DFT (r2SCAN) run on W2CaSi2C (No. 123) finished: permittivity at 633 nm (ε1) = 6.8, permittivity at 633 nm (ε2) = 22
r2SCAN+U run on WMnCa2O6 (No. 146) finished: mean Bader basin volume (Ca) = 11.9 Å³, mean Bader basin volume (Mn) = 9.7 Å³, mean Bader basin volume (W) = 8.5 Å³, mean Bader basin volume (O) = 13.6 Å³
r2SCAN+rVV10 run on UMg2Tl3Se6 (No. 12) finished: electron density of states mass = 6.1 m_e, effective density of conduction states at 300 K = 3.8e+20 per cm³, distance to the next conduction band of its spin = 0.02 eV, hole mass = 0.95 m_e, hole density of states mass = 1.5 m_e, effective density of valence states at 300 K = 4.4e+19 per cm³
r2SCAN+rVV10 run on Cs2KPaS4 (P2/m) finished: gap slope with pressure = 19.0 meV/GPa, calculated gap slope with log volume = -0.60 eV, calculated least direct gap slope with log volume = -0.67 eV, hydrostatic bulk modulus = 31.4 GPa